Pmmn Cu3Al(100) on P21/c LaVO4(011) / r²SCAN+rVV10 with HSE06 band edges (remark: this method failed a lab check: a barrier's change between two metals on one substrate) / electron barrier 1.38 eV / hole barrier 3.73 eV
Fm-3m Ag(111) on Cm ScAl3N4(010) [wurtzite (11-20)] / r²SCAN+rVV10 with HSE06 band edges (remark: this method failed a lab check: a barrier's change between two metals on one substrate) / electron barrier 2.59 eV / hole barrier 2.45 eV
1L ZrS2 in contact with Bi (0001) / r²SCAN+rVV10 with HSE06 band edges (remark: this method failed a lab check: a barrier's change between two contacts, against spectra) / electron barrier 0.247 eV / hole barrier 1.74 eV
Nb/ZnSe (001) Schottky contact / r²SCAN with HSE06 band edges (remark: this method failed a lab check: a barrier's change between two contacts on one III–V crystal; this method failed a lab check: a barrier's change between two nitrides or other such compounds on Si or Ge) / electron barrier 1.04 eV / hole barrier 1.25 eV